Computed values

According to DFT (PBEsol), tetragonal Y4SbSe3 [I4/mmm] has a density of 6.04 g/cm³, an energy above competing phases of 19 meV/atom and a states at Fermi level of 0.46 per eV per atom.
At the DFT (r2SCAN) level, CrB-type NbB [Cmcm] shows a density of 7.54 g/cm³, an energy above competing phases of -49 meV/atom, a cohesive energy of 7.16 eV/atom and a states at Fermi level of 0.23 per eV per atom. When it is measured, the density is 7.5 g/cm³ (theoretical (X-ray) density).
At the r2SCAN+rVV10 level, orthorhombic TlTaSe3 [Pnma] shows a density of 8.05 g/cm³, an energy above competing phases of -12 meV/atom and a cohesive energy of 4.52 eV/atom.
At the DFT (r2SCAN) level, tetragonal BaTe3 [P-421m] shows a density of 5.96 g/cm³, an energy above competing phases of 6 meV/atom and a cohesive energy of 3.28 eV/atom.
At the DFT (r2SCAN) level, tetragonal Zr3Bi [I-4] shows a density of 8.29 g/cm³, an energy above competing phases of -11 meV/atom, a cohesive energy of 5.15 eV/atom and a states at Fermi level of 0.59 per eV per atom.
According to r2SCAN+U, monoclinic Fe2P3O10 [P21/m] has a density of 3.47 g/cm³ and an energy above competing phases of 8 meV/atom.
According to DFT (r2SCAN), C15 MgCu2 has a density of 5.97 g/cm³, an energy above competing phases of -56 meV/atom, a cohesive energy of 3.29 eV/atom and a states at Fermi level of 0.39 per eV per atom. As measured, it has a density of 5.7924 g/cm³ (single crystal, 200 K).
At the r2SCAN+rVV10 level, orthorhombic Cd4BeTe5 [Imm2] shows a density of 5.72 g/cm³, an energy above competing phases of 25 meV/atom and a cohesive energy of 2.65 eV/atom.
According to DFT (r2SCAN), monoclinic Zr2FeNi6 [C2/m] has a density of 8.44 g/cm³, an energy above competing phases of 38 meV/atom, a cohesive energy of 5.24 eV/atom and a states at Fermi level of 0.77 per eV per atom.
At the r2SCAN+rVV10 level, rhombohedral TeO3 [R-3c] shows a density of 6.42 g/cm³, an energy above competing phases of -74 meV/atom and a cohesive energy of 3.78 eV/atom. Experimentally, it has a density of 5.07 g/cm³.
At the DFT (r2SCAN) level, L12 TiRh3 shows a density of 10.61 g/cm³, an energy above competing phases of -58 meV/atom, a cohesive energy of 5.90 eV/atom and a states at Fermi level of 0.83 per eV per atom. Experiment gives it a density of 10.51 g/cm³.
At the r2SCAN+rVV10 level, ZnZrNb2O8 [P2] shows a density of 5.64 g/cm³, an energy above competing phases of 19 meV/atom and a cohesive energy of 6.62 eV/atom.